Calculated properties

Pb₄SSe₄Sr [Immm], -1% biaxial strain in the (100) plane
functional: HSE06
calculated electronic band gap: 1.31 eV

Al₂BaO₆Sn [R3̄]
functional: MACE-MPA-0+D3(BJ) (machine-learned potential)
Voigt–Reuss–Hill shear modulus: 46.72 GPa
E_VRH: 123.6 GPa
elastic constant C11: 251.4 GPa
elastic constant C12: 91.93 GPa
elastic constant C13: 49.52 GPa
elastic constant C33: 182.6 GPa

KMn2S2 [I4/mmm]
functional: PBEsol+SOC
maximum on-site orbital magnetic moment (absolute value): 0.016 μ_B

Ag₂MgSc₄Zn [R3̄m]
functional: PET-OMat-S (machine-learned potential)
enthalpy of formation: -0.24 eV/atom